First-principles data

[r2SCAN with independent particles and HSE06's gap, at 589 nm] Ta2HfO6F2 in Cm, gap: HSE06, wavelength: 589, thickness: 500: refractive index n at 589 nm (below the direct band gap) = 2.02, birefringence Δn at 589 nm for a photon energy below the direct gap = 0.112
[r2SCAN meta-GGA] NiNa2F4 in P21/c: atomic volume = 12.4 Å^3/atom
[r2SCAN meta-GGA] ZnAu2Mn in Fm-3m: maximum local magnetic moment = 4.17 μ_B, magnetic polarization J = 0.78 T, magnitude of the spin polarisation P at the Fermi energy = 23 %, E(lowest non-FM order) − E(FM) = 29 meV per magnetic atom; vs measured: ZnAu2Mn (B2, Pm-3m): saturation moment per atom = 1.15 μB
[HSE06 hybrid DFT] AlHTe in P213: computed smallest direct gap = 3.94 eV
[GGA-PBE] Bi4Au3Ho3 in I-43d: crystallographic density D_x = 12.24 g/cc, energy relative to competing phases = 13 meV/atom
[r2SCAN+U] CrMgK2F6 in P4/mmm: maximum local magnetic moment = 3.13 μ_B, magnetic polarization J = 0.00 T, E(lowest non-FM order) − E(FM) = -15 meV per magnetic atom
[r2SCAN meta-GGA] Mn4OC3N6 in C2: maximum altermagnetic spin splitting = 0.36 eV, mean altermagnetic spin-splitting energy ⟨ΔE⟩ = 0.054 eV, energy by which the lowest altermagnetic ordering is favored over its best non-AM competitor = 15.4 meV per magnetic atom
[r2SCAN meta-GGA] RuAs2Te in P-1: atomic volume = 21.3 Å^3/atom
[r2SCAN meta-GGA] Rh2LaP2 in P4/nmm: crystallographic density D_x = 7.96 g/cc, energy relative to competing phases = 2 meV/atom, atomisation energy per atom = 5.55 eV per atom, total DOS at the Fermi energy = 0.51 per eV per atom
[HSE06 hybrid DFT] HgRb2Cl2F2 in I4/mmm: computed electronic band gap = 3.61 eV
[r2SCAN+U] CoFe2SiO6 in R3: magnetic moment per atom = 0.70 Bohr magnetons per atom
[r2SCAN+D4] LuBiTe2S in Pnma: atomic volume = 29.2 Å^3/atom